First-principles data

At the DFT-r2SCAN level, YNbO4 (space group #141) shows a directionally averaged lattice thermal conductivity κL at 300 K of 3.571 W/m·K, a lattice thermal conductivity perpendicular to the c axis at 300 K of 3.461 W/m·K, a κph ∥ c at 300 K of 3.792 W/m·K and a direction-averaged lattice contribution to the thermal conductivity at 300 K with every element isotopically pure of 3.573 W/m·K.
At the DFT-HSE06 level, Hf2InC (space group #160) shows an E_f of -0.80 eV per atom.